Simulation summary

With optPBE-vdW, we obtain for Fe2Pt3Ni2 (space group C2/m) a net spin moment of 1.12 Bohr magnetons per atom. With r2SCAN+rVV10, we obtain for TaTiRu3Co3 (space group P-4m2) (remark: doubtful: it includes the strain energy of another functional's geometry) an enthalpy of formation of -0.13 eV per atom. Calculations on C8H7ClO2Ru (space group P-1) (biaxially strained by +1% in the (001) plane) with HSE06+D3(BJ) yield a CBM effective mass of 3.15 m_0. With HSE06+D3(BJ), we obtain for Ga4S3Se2Te (space group Cm) a calculated bandgap energy of 0.00 eV. With mBEEF, we obtain for MoRuSi (space group Pnma) a calculated bandgap energy of 0.00 eV. Calculations on PbCd2ZnSe4 (space group Pm) (Pm chemical order, 46% hetero-pairs) with hybrid DFT (HSE06) yield a lattice parameter a of 7.929 Å, a unit cell dimension b of 4.276 Å, a cell parameter along the c axis of 7.002 Å, a D_calc of 5.697 g/cm³ and an average nearest-neighbor distance ⟨dNN⟩ of 2.594 Å. Calculations on Ag7Cu (space group Fmmm) with HSE12s yield a calculated bandgap energy of 0.00 eV. Calculations on 3R-tantalum disulfide (space group R3m) (biaxially strained by +1% in the (0001) plane) with DFT (LDA) yield a DOS near EF (about ±0.2 eV) of 0.785 states/eV per atom, a Fermi velocity averaged over the Fermi surface of 2.755 10⁵ m/s, a total energy per atom referenced to zero strain of 2.786 meV/atom and an average in-plane stress (tensile positive) of 2.684 GPa. With DFT (r2SCAN), we obtain for Ti2GaN MAX phase a volume of 12.9 Å^3/atom. Calculations on Ag7Cd (space group Fm-3m) with SevenNet-0 (machine-learned potential) yield an enthalpy of formation of -0.03 eV per atom. With DFT (LDA), we obtain for MgGe2I6 (space group C2/m) a CBM effective mass of 0.40 m_0. Calculations on MnNiSn (space group P63/mmc) with DFT (r2SCAN) yield a volume of 15.3 Å^3/atom. Calculations on InCrGaF6 (space group C2) with DFT (PBEsol) (remark: without LO-TO splitting) yield an ω_max(Γ) of 499 cm-1. Calculations on CrMnGe (space group P63/mmc) with DFT (LDA) (remark: doubtful) yield a spin-orbit-induced magnetic anisotropy energy (positive for an easy axis) of 0.000 meV/atom, a Ku of 0.004 MJ/m³ and an orbital part of the moment on the most strongly magnetic element of 0.014 μ_B. With DFT (PBEsol), we obtain for cubic BaZrO3 (space group Pm-3m) (-3% biaxial strain in the (110) plane, other dimensions held) a static dielectric constant ε0 of 73.6. Experiment gives unstrained BaZrO3 (Pm-3m) a static permittivity of 40 (ceramic, at 7 GHz). With hybrid DFT (HSE06), we obtain for Mg2ZrTiO6 (space group P4/mmm) a calculated bandgap energy of 1.86 eV.